| compound | symmetry | case | theory | remark | result |
|---|---|---|---|---|---|
| Pd2La2Mg3(100) | C2/m, #12 | slab thickness = 4.8 Å | mBEEF | - | WF 2.67 eV |
| CdHg2ZnS4 | R3m | Ga substituting for Zn, 1 in 4 | vdW-DF3-opt1 | doubtful: it includes the strain energy of another functional's geometry | substitution energy 0.68 eV |
| trirutile VTa2O6 | - | W atom occupying a Ta lattice site, 1/8 substitution | r²SCAN+rVV10 | not the ground state | substitution energy 3.52 eV |
| CrCuAl2 | P4/mmm | Mn substituting for Cr, 1 in 8 | r2SCAN meta-GGA | - | substitution energy -0.49 eV |
| Mg2BaS3 | Immm, #71 | - | HSE06 hybrid DFT | - | calculated minimum direct band gap 3.321 eV; hole effective mass (harmonic mean over directions) 0.503 mₑ |
| Al3CoSc2 | P6_3/mmc, #194 | neutral Co-on-Sc antisite, 36 atoms/cell | HSE06 hybrid DFT | doubtful | net spin magnetisation per cell 5.517 μ_B |
| RhNa2F6 | P-31m, #162 | - | r2SCAN meta-GGA | - | unit cell dimension a 5.395 Å; c 4.606 Å |
| Mg2Au3Ag4 | C2/m | - | r²SCAN-L | - | density of states N(E) averaged over approximately E_F ± 0.4 eV 0.255 states/eV per atom |
| NbTa7C4 | P3m1, #156 | Ge atom occupying a C lattice site (site 4 of 4), 1/16 substitution | r2SCAN meta-GGA | doubtful | substitution energy 5.20 eV |
| TiW2SiC4 | P3m1, #156 | B atom occupying a C lattice site (next to 4 W), 1/16 substitution | SG4 | doubtful: the average over energy may be far from the value at the Fermi level itself, and can even change the other way | density of states N(E) averaged over approximately E_F ± 0.4 eV 0.396 states/eV per atom |
| Zr2Ge | I4/mcm | - | PET-MAD-S 1.6 (machine-learned potential) | - | stiffness matrix element C44 77.96 GPa; VRH Poisson's ratio 0.255; longitudinal sound speed in the polycrystalline material 5.364 km s⁻¹; polycrystalline shear wave velocity 3.076 km s⁻¹; θ_D^el 373.6 K |
| Rh4MnHf5(110) | P4/mmm, #123 | slab thickness = 9.0 Å | r²SCAN+rVV10 | - | spin polarisation of the electronic states near the Fermi level 1.50 %; largest on-site spin moment 3.601 μ_B |
| Ti2ScN2 | Immm, #71 | - | r2SCAN meta-GGA | - | V/N 12.4 Å³ per atom |
| Ta10Ge5Si | F222 | neutral Ta vacancy (11-fold site), 32-atom cell | DFT (PBEsol) | - | density of states N(E) averaged over approximately E_F ± 0.4 eV 0.362 states/eV per atom |
| Mo2Se3Te | Pm, #6 | W atom occupying a Mo lattice site (next to 2 Mo, 5 Se and 1 Te), 1/8 substitution | DFT-LDA | - | density of states N(E) averaged over approximately E_F ± 0.4 eV 0.320 states/eV per atom |
| In3Se2 | Fdd2, #43 | - | HSEsol | - | density of states N(E) averaged over approximately E_F ± 0.2 eV 0.150 states/eV per atom |
| NaH3O2 | Pbca, #61 | ultrathin sheet, 2-layer-thick film | HSE06+D3 | doubtful: two programs disagree under rVV10 | electron effective mass m* 0.75 mₑ |
| Ru2YbGe2 | I4/mmm, #139 | neutral Yb-site vacancy, 25-atom supercell, elemental reference states | PET-OMat-S (machine-learned potential) | - | E_f 3.96 eV |
| AlNb2C MAX phase | - | Sn atom occupying an Al lattice site, 1/8 substitution | BEEF-vdW | - | density of states N(E) averaged over approximately E_F ± 0.4 eV 0.378 states/eV per atom |
| InZn3Y4 | R-3m, #166 | neutral He at an interstitial site, 32 atoms/cell | DFT (PBEsol) | - | density of states N(E) averaged over approximately E_F ± 0.4 eV 0.755 states/eV per atom |
| MoNb3Ta2 | Amm2, #38 | - | PET-OMAD-S (machine-learned potential) | - | polycrystalline shear wave velocity 1.618 km s⁻¹; θ_D^el 211.8 K |
| Rb2CrCl4 | I4/mmm | (100) surface, 9.9 Å film | TM | - | density of states N(E) averaged over approximately E_F ± 0.2 eV 0.156 states/eV per atom; spin polarisation of the electronic states near the Fermi level 100 %; largest on-site spin moment 3.803 μ_B |
| Ag3Pt(11-20) | R-3m, #166 | slab thickness = 7.0 Å | r²SCAN+SOC | - | WF 4.34 eV |
| SrCaPd2P2 | Pmm2 | - | WC | doubtful: it includes the strain energy of another functional's geometry | mixing enthalpy with respect to Pmc21 CaPdP and Pmc21 SrPdP 10.5 meV/atom |